orthorhombic TiVGe (100) (Pnma), slab thickness = 6.6 Å by DFT-PBEsol (remark: doubtful: the cells may be in different spin or electronic states, so their differences needn't come from the stated change) => vacuum work function 3.22 eV
orthorhombic BaAg$_2$InSn (100) (Imm2), slab thickness = 9.4 Å by DFT-PBEsol => vacuum work function 3.20 eV
trigonal Y$_3$AuZn$_2$ (11$\bar{2}$0) (P$\bar{3}$m1), slab thickness = 12.5 Å by DFT-r2SCAN => vacuum work function 3.58 eV
tetragonal RhPt$_2$Al$_3$ (110) (P4/mmm), slab thickness = 8.2 Å by optB86b-vdW => vacuum work function 5.05 eV
HfZr2Ga2 (P4/mbm), (100) surface, 10.8 Å film by DFT-PBEsol => vacuum work function 3.77 eV
tetragonal Ca$_2$Mg$_5$Y (100) (I4/mmm), slab thickness = 10.7 Å by DFT-PBEsol => vacuum work function 3.39 eV
IrGe (Pnma), (110) surface, 6.0 Å film by DFT-r2SCAN => vacuum work function 4.76 eV
orthorhombic YVO$_3$ (001), slab thickness = 7.8 Å by DFT-r2SCAN => vacuum work function 3.41 eV
orthorhombic Ta$_6$RhPt$_5$ (001) (Immm), slab thickness = 5.9 Å by DFT-r2SCAN => vacuum work function 4.59 eV
MoRh2 (Pnma), (001) surface, 4.1 Å film by r²SCAN+SOC => vacuum work function 4.18 eV
hexagonal Nb$_2$CN (11$\bar{2}$0) (P$\bar{6}$m2), slab thickness = 7.5 Å by v2-sregTM => vacuum work function 4.08 eV
orthorhombic Co$_2$Pt$_2$Cu (010) (Imm2), slab thickness = 7.2 Å by DFT-HSE06 => vacuum work function 4.78 eV
trigonal Mo$_2$PtC (10$\bar{1}$0) (P$\bar{3}$m1), slab thickness = 10.0 Å by DFT-PBEsol => vacuum work function 4.27 eV
tetragonal Ti$_5$ZnSb$_2$ (101) (I4/mcm), slab thickness = 4.6 Å by r²SCAN+SOC => vacuum work function 3.88 eV
tetragonal Hf$_4$RuRh$_3$ (100) (I4/mmm), slab thickness = 11.3 Å by DFT-PBEsol => vacuum work function 4.25 eV
orthorhombic Zr$_2$Ta$_2$MoC$_5$ (010) (Imm2), slab thickness = 6.8 Å by DFT-r2SCAN => vacuum work function 3.39 eV
tetragonal Pd$_4$Au$_5$ (110) (I4/mmm), slab thickness = 12.0 Å by r²SCAN+D3(BJ)-ATM => vacuum work function 5.27 eV
La$_2$SbSe, slab cut parallel to the (11$\bar{2}$0) plane, around 9 Å thick, {110} surface in the parent cubic setting by DFT-r2SCAN => vacuum work function 3.05 eV
orthorhombic Ta$_3$W$_2$Mo$_3$ (010) (Immm), slab thickness = 11.2 Å by DFT-PBEsol => vacuum work function 4.74 eV
orthorhombic CrAs$_2$ (110) (Cmc2$_1$), slab thickness = 8.8 Å by rMS-RPBEl => vacuum work function 4.03 eV
hexagonal NbTe$_2$ (P$\bar{6}$m2), two-dimensional crystal, 3 ML by HSE06+D3(BJ) => vacuum work function 5.28 eV
orthorhombic Sc$_3$Ir$_2$Co (010) (Cmmm), slab thickness = 13.4 Å by DFT-PBEsol => vacuum work function 4.03 eV
V$_3$W$_6$Cr$_2$, slab cut parallel to the (110) plane, thickness ≈ 8 Å, indices referred to the ordered cell by DFT-r2SCAN => vacuum work function 4.65 eV
tetragonal W$_3$MoCr$_2$ (110) (P4/mmm), slab thickness = 8.6 Å by BLYP => vacuum work function 4.05 eV
cubic AuZnGe (110) (F$\bar{4}$3m), slab thickness = 6.4 Å by DFT-r2SCAN => vacuum work function 4.57 eV
trigonal MgYAl$_4$ (10$\bar{1}$0) (P$\bar{3}$m1), slab thickness = 14.3 Å by HSEsol => vacuum work function 3.49 eV
orthorhombic LaNi$_2$Al$_5$ (010) (Immm), slab thickness = 14.0 Å by DFT-r2SCAN => vacuum work function 4.03 eV
orthorhombic LaIrIn$_2$ (010) (Cmcm), slab thickness = 5.1 Å by DFT-r2SCAN => vacuum work function 2.94 eV
monoclinic Si$_3$CSn$_2$ (010) (Cm), slab thickness = 5.8 Å by MS1 => vacuum work function 4.87 eV
tetragonal HfTiMoNi (110) (P4mm), slab thickness = 11.2 Å by DFT-PBEsol => vacuum work function 4.29 eV
ScSbSe, slab cut parallel to the (110) plane, thickness ≈ 11 Å, indices referred to the ordered cell by DFT-HSE06 => vacuum work function 3.60 eV
monoclinic FePd$_2$Ni$_6$ (010) (C2/m), slab thickness = 5.3 Å by HSE03 => vacuum work function 4.30 eV